| Formula | Space group | System | expt. | Functional | Theoretical band gap [eV] |
|---|---|---|---|---|---|
| VPtSSe3 | P3m1 | using the TaPtSSe3 cell parameters | - | HSE06+D3(BJ) | 0.00 |
| Co3Zn2 | P4/mmm | - | - | r2SCAN | 0.00 |
| Ga2ScAlO6 | C2/m | - | - | GW (G0W0@HSE06) | 4.31 |
| CsVBr6 | F-43m | - | - | WC | 0.38 |
| YVO4 | I4_1/amd | biaxial ε∥ = -1%, (100) plane | unstrained YVO4 (I41/amd): band gap 3.5 eV (host of activated phosphor) | SCAN | 3.38 |
| LiICl2 | P6_3/mmc | pressurized to 2 GPa | - | rSCAN | 0.69 |
| AlGa3Sn4S4 | Pm | pressurized to 4.5 GPa | - | HSE06 | 0.00 |
| NbPt3 | Pmmn | - | - | HSEsol | 0.00 |
| In2SiO5 | Pnma | - | - | SCAN0 | 5.01 |
| Ta3W | Immm | +5.4% shear strain between [100] and [010] | - | HSE06 | 0.00 |
| Sn2PtTe6 | P-3m1 | - | - | HSE06 | 0.00 |
| Cs2TeCl4Br2 | I4/mmm | - | - | DD-RSH-CAM | 4.27 |
| AlGa3P2As2 | R3m | - | - | r2SCAN | 1.52 |
| As4Te5 | P2_1/m | pressurized to 1 GPa | - | HSE06+D3 | 1.13 |
| MgCd2Hg2Se5 | I-4m2 | +1.6% biaxial strain in the (001) plane | - | r2SCAN | 0.52 |
| C3H5N5 | P2_1/c | - | - | r2SCAN+D3(BJ) | 3.88 |